Computed values

AlAs<sub>2</sub>In<sub>2</sub>Sb (space group Imm2); DFT (r2SCAN); lattice constant a: 4.312 Å; b-axis length: 4.344 Å; unit-cell parameter c: 18.37 Å; mass density: 5.099 g/cm^3; mean NN distance: 2.606 Å; minimum atomic pair distance r<sub>min</sub>: 2.521 Å
I<sub>2</sub>N<sub>2</sub>TiZr (space group Pmm2), atomically thin sheet, 1L nanosheet; r2SCAN+rVV10; calculated E<sub>g</sub>: 0.85 eV
NbNiSi (space group F-43m); DFT-PBE; lattice constant a: 5.670 Å
wurtzite InN (space group P6<sub>3</sub>mc); WC; calculated E<sub>g</sub>: 0.00 eV [measured: band gap 0.69 eV (wurtzite, 298 K)]
AgCo<sub>2</sub>Cu (0 1 0) (space group Cm), 5.2 Å slab; vdW-DF-cx; net spin moment: 0.85 μB per atom
ClCrO (space group Pmmn); r2SCAN+rVV10; directional harmonic mean hole mass ⟨1/m<sub>h</sub>*⟩⁻¹: 1.080 m₀; maximum local spin moment: 2.912 Bohr magnetons
Al<sub>2</sub>GaSb<sub>3</sub> (space group P3m1), neutral Sb vacancy (next to 3 Al and 1 Ga), 24-atom supercell; DFT-PBE (remark: doubtful); cell spin magnetic moment: 0.189 Bohr magnetons; maximum local spin moment: 0.010 Bohr magnetons
InN<sub>2</sub>Sc (space group I4<sub>1</sub>/amd); LAK; calculated E<sub>g</sub>: 2.39 eV
Hg<sub>6</sub>IS<sub>5</sub> (space group P1), dopants on nearby sites; DFT-PBE; shortest I···I pair distance d<sub>min</sub>: 5.439 Å
B<sub>12</sub>La (0 0 1) (space group Fm-3m), 7.6 Å slab; PBE+D3; density of states within about 0.2 eV of the Fermi energy: 0.421 states/eV per atom
β-N<sub>4</sub>Si<sub>3</sub> (0001), 7.3 Å slab; HSE06@PBE; calculated E<sub>g</sub>: 3.26 eV [measured: bulk N4Si3 (c (cubic), Fd-3m): band gap 4.8 eV]
AlB<sub>4</sub>InN<sub>6</sub> (space group Cm), neutral B vacancy (site 4 of 4), 36-atom cell, chemical potentials of the pure elements; SevenNet-0 (machine-learned potential); formation energy E<sub>f</sub>: 5.90 eV